Calculated properties

Q: What does MACE-MPA-0 (machine-learned potential) give for Ca2Zn2S3O [Pmm2]?
A: The highest zone-center phonon frequency of the computed cell is 331.4 1/cm.

Task: estimate the MACE-MPA-0 (machine-learned potential) result for Pb3PdO4 [I4/mmm].
Answer: highest zone-center phonon frequency of the computed cell 513.5 1/cm

Q: What does MACE-MPA-0 (machine-learned potential) give for Tl2InN3O6 [No. 5]?
A: The highest zone-center phonon frequency of the computed cell is 1282 1/cm.

Q: What does MACE-MPA-0+D3(BJ) (machine-learned potential) give for Lu3Sb3TeO12 [No. 1]?
A: The highest zone-center phonon frequency of the computed cell is 672.5 1/cm and the formation energy referenced to the R-3 phases of Sb6TeO12 and Lu6TeO12 is 30.85 meV/atom.

Task: estimate the PET-MAD-S 1.6 (machine-learned potential) result for Sr4Pt2Cd6AlGa7 [I-42m].
Answer: highest zone-center phonon frequency of the computed cell 229.7 1/cm

Q: What does MACE-MPA-0+D3(BJ) (machine-learned potential) give for Mg3Zn3Se5O [No. 155]?
A: The highest zone-center phonon frequency of the computed cell is 524.6 1/cm.

Task: estimate the rigid-ion Morse (force field) result for ordered Ba0.25Ca0.75Zr0.5Ti0.5O3 [No. 160].
Answer: highest zone-center phonon frequency of the computed cell 1025 1/cm

Q: What does PBEsol give for Ga2SiO5 [No. 63]?
A: The highest zone-center phonon frequency of the computed cell is 910.5 1/cm.

Q: What does SevenNet-0 (machine-learned potential) give for CsPdC2N2Br [No. 139]?
A: The highest zone-center phonon frequency of the computed cell is 2245 1/cm.

Task: estimate the PET-OMat-S (machine-learned potential) result for NbVSn2S6Se2 [No. 8].
Answer: highest zone-center phonon frequency of the computed cell 352.7 1/cm and formation energy referenced to the Ima2 phases of VSnS3Se and NbSnS3Se 1.637 meV/atom

Task: estimate the MACE-MPA-0+D3(BJ) (machine-learned potential) result for NaLi5O6 [No. 155].
Answer: highest zone-center phonon frequency of the computed cell 741.5 1/cm

Task: estimate the PET-OMAD-S (machine-learned potential) result for YNbSe4 [I41/a].
Answer: highest zone-center phonon frequency of the computed cell 293.8 1/cm

Task: estimate the PBEsol result for ordered Ba0.5Ca0.5Al2Se2Te2 [No. 21].
Answer: highest zone-center phonon frequency of the computed cell 395.3 1/cm and reciprocal of the direction-averaged inverse hole effective mass 0.604 mₑ

Q: What does MACE-MPA-0 (machine-learned potential) give for Pd3PtNi4Ge2Ti2 [No. 107]?
A: The highest zone-center phonon frequency of the computed cell is 273.4 1/cm.

Task: estimate the PET-OMat-S (machine-learned potential) result for Co5RuGe2Si [Amm2].
Answer: highest zone-center phonon frequency of the computed cell 427.6 1/cm and formation energy referenced to the P-62m phases of Ru6Ge2Si and Co6Ge2Si 13.32 meV/atom

Q: What does r2SCAN+D4 give for Lu4SO7 [No. 8]?
A: The highest zone-center phonon frequency of the computed cell is 845.9 1/cm and the formation energy referenced to the C2/m phases of LuO2 and LuS2 is 211.4 meV/atom.